| Formula | System | Method | Remark | VRH bulk modulus [GPa] | G_VRH [GPa] |
|---|---|---|---|---|---|
| (Y, Nb)-codoped t-HfO₂ (P42/nmc) with dopants on 12.5% and 12.5% of cation sites, respectively | σ = 0, single SQS configuration, Hf₂₄Y₄Nb₄O₆₄ | r2SCAN+rVV10 | not checked against measurements; the tetragonal cell is distorted, and is tetragonal only on average | 203 | 63 |
| polar orthorhombic ZrO₂ (space group Pca2_1) with 12.5% of the cations replaced by Y and 6.25% of the anions replaced by F | σ = 0, single SQS configuration, Zr₂₈Y₄O₆₀F₄ | HSE06 | not checked against measurements | 200 | 99 |
| polar orthorhombic ZrO₂ (space group 29) with a cation-site Te fraction of 12.5% | σ = 0, single SQS configuration, Zr₂₈Te₄O₆₄ | LDA | not checked against measurements | 210 | 101 |
| (Y, Ta) co-doped monoclinic ZrO₂ (P21/c) with 6.25% Y and 6.25% Ta on the cation sites | σ = 0, single SQS configuration, Zr₂₈Y₂Ta₂O₆₄ | r2SCAN+rVV10 | not checked against measurements | 163 | 91 |
| Si-doped, O-deficient polar orthorhombic Pca2_1 ZrO₂ with Si on 3.12% of cation sites and uncompensated vacancies on 1.56% of O sites | σ = 0, single SQS configuration, Zr₃₁SiO₆₃ | HSE06 | not checked against measurements | 194 | 99 |
| polar orthorhombic (Pca21) Hf0.5Zr0.5O2 with Y on 6.25% of the cation sites and compensating vacancies on 1.56% of the O sites | stress-free, one quasi-random Hf15Zr15Y2O63 cell | LDA | not checked against measurements | 225 | 105 |
| polar orthorhombic (Pca21) ZrO₂ with Sc on 6.25% of the cation sites and Mo on 3.12% of the cation sites | σ = 0, single SQS configuration, Zr₂₉Sc₂MoO₆₄ | HSE06 | not checked against measurements | 179 | 97 |
| ZrO₂ in the polar orthorhombic Pca2₁ phase with Al on 12.5% of the cation sublattice, layered by filling adjacent cation planes ⊥ b in turn, and charge-compensating vacancies on 3.12% of O sites | Zr₂₈Al₄O₆₂ periodic cell, no epitaxial constraint, relaxed lattice | r2SCAN+rVV10 | not checked against measurements; the polar phase is strongly distorted | 195 | 78 |
| scandium-doped Hf₀.₅Zr₀.₅O₂, monoclinic P21/c polymorph, 18.8% cation-site substitution, 4.69% of O sites vacant as compensation | σ = 0, single SQS configuration, Hf₁₃Zr₁₃Sc₆O₆₁ | r2SCAN+rVV10 | not checked against measurements | 194 | 89 |
| polar orthorhombic (Pca21) Hf0.5Zr0.5O2 with Y on 12.5% of the cation sites and W on 6.25% of the cation sites | stress-free, one quasi-random Hf13Zr13Y4W2O64 cell | HSE06 | not checked against measurements | 178 | 95 |
| polar orthorhombic (Pca21) HfO₂ with Sc on 12.5% of the cation sites and Ta on 12.5% of the cation sites | σ = 0, single SQS configuration, Hf₂₄Sc₄Ta₄O₆₄ | LDA | not checked against measurements | 230 | 117 |
| tetragonal (P42/nmc) HfO₂ co-doped with Al on 6.25% and Ce on 3.12% of the cation sites, with compensating vacancies on 1.56% of the O sites | σ = 0, single SQS configuration, Hf₂₉Al₂CeO₆₃ | r2SCAN+rVV10 | not checked against measurements; the tetragonal cell is distorted, and is tetragonal only on average | 199 | 69 |
| polar orthorhombic (Pca21) ZrO₂ with Zn on 3.12% of the cation sites and Mo on 3.12% of the cation sites | σ = 0, single SQS configuration, Zr₃₀ZnMoO₆₄ | LDA | not checked against measurements | 212 | 102 |
| polar o-phase HfO₂ with Ce replacing 6.25% of the cations plane by plane, in adjacent cation planes normal to its b axis | Hf₃₀Ce₂O₆₄ periodic cell, no epitaxial constraint, relaxed lattice | LDA | not checked against measurements | 234 | 115 |
| polar orthorhombic (Pca21) ZrO₂ with Sc on 6.25% of the cation sites and Nb on 6.25% of the cation sites | σ = 0, single SQS configuration, Zr₂₈Sc₂Nb₂O₆₄ | LDA | not checked against measurements | 220 | 109 |
| polar orthorhombic (Pca21) HfO2 with Y on 12.5% of the cation sites, Ce on 6.25% of the cation sites and compensating vacancies on 3.12% of the O sites | stress-free, one quasi-random Hf26Y4Ce2O62 cell | r2SCAN+rVV10 | not checked against measurements; the polar phase is strongly distorted | 216 | 89 |
| Al-doped polar orthorhombic (Pca2_1) ZrO₂ with Al on 6.25% of cation sites, compensating vacancies on 1.56% and uncompensated vacancies on 3.12% of the O sites | σ = 0, single SQS configuration, Zr₃₀Al₂O₆₁ | r2SCAN+rVV10 | not checked against measurements | 203 | 90 |
| ZrO₂ (polar orthorhombic, Pca2_1) co-doped with La on 6.25% and Y on 6.25% of cation sites, with charge-compensating vacancies on 3.12% of the O sublattice | σ = 0, single SQS configuration, Zr₂₈La₂Y₂O₆₂ | HSE06 | not checked against measurements; the polar phase is strongly distorted | 197 | 79 |
| polar orthorhombic (Pca21) Hf₀.₅Zr₀.₅O₂ with In on 12.5% of the cation sites and Nb on 12.5% of the cation sites | σ = 0, single SQS configuration, Hf₁₂Zr₁₂In₄Nb₄O₆₄ | r2SCAN+rVV10 | not checked against measurements | 193 | 105 |
| polar orthorhombic ZrO₂ (space group Pca2₁) | at zero stress | HSE06 | not checked against measurements | 210 | 110 |
| yttrium-doped HfO₂ in the polar Pca2_1 phase, Y on 6.25% of cation sites with compensating V_O on 1.56% of O sites | σ = 0, single SQS configuration, Hf₃₀Y₂O₆₃ | r2SCAN+rVV10 | not checked against measurements | 220 | 111 |
| m-phase (P21/c) ZrO₂ containing 12.5 at.% Y on a cation basis and compensating V_O on 3.12% of the O sites, with Y successively filling adjacent cation planes parallel to (001) of the polar phase | Zr₂₈Y₄O₆₂ periodic cell, no epitaxial constraint, relaxed lattice | r2SCAN+rVV10 | not checked against measurements | 185 | 85 |
| cobalt-doped Hf₀.₅Zr₀.₅O₂ in the polar Pca2_1 phase, Co on 6.25% of cation sites with compensating V_O on 3.12% of O sites | σ = 0, single SQS configuration, Hf₁₅Zr₁₅Co₂O₆₂ | r2SCAN | not checked against measurements | 206 | 96 |
| t-phase (P42/nmc) HfO₂ with Ta dopants on 12.5% and compensating vacancies on 3.12% of the cation sublattice | σ = 0, single SQS configuration, Hf₂₇Ta₄O₆₄ | r2SCAN+rVV10 | not checked against measurements; the tetragonal cell is distorted, and is tetragonal only on average | 193 | 73 |